Calculated properties

cerussite (PbCO3), chlorine substitutional on oxygen (Cl(O)), crystallographic site 4c, frac. coords. [0.1, 0.25, 0.59]
functional: HSE06 hybrid DFT
transition level above valence band (+1/-1): 2.89 eV
transition level below conduction band (+1/-1): 1.74 eV

fergusonite YNbO4 (C2/c), yttrium-on-niobium antisite (Y(Nb))
functional: HSE06 hybrid DFT
remark: further charges may be stable
transition level above valence band (0/-1): 0.72 eV
transition level below conduction band (0/-1): 4.52 eV
transition level above valence band (-1/-2): 1.24 eV
transition level below conduction band (-1/-2): 4.00 eV

spinel ZnRh2O4, fluorine substitutional on oxygen (F(O))
functional: HSE06 hybrid DFT
transition level above valence band (+1/0): 2.26 eV
transition level below conduction band (+1/0): 0.65 eV
transition level above valence band (0/-1): 2.76 eV
transition level below conduction band (0/-1): 0.15 eV

scheelite LaNbO4, magnesium substitutional on lanthanum (Mg(La))
functional: HSE06 hybrid DFT
transition level above valence band (+2/+1): 1.07 eV
transition level below conduction band (+2/+1): 4.71 eV
transition level above valence band (+1/-1): 1.26 eV
transition level below conduction band (+1/-1): 4.52 eV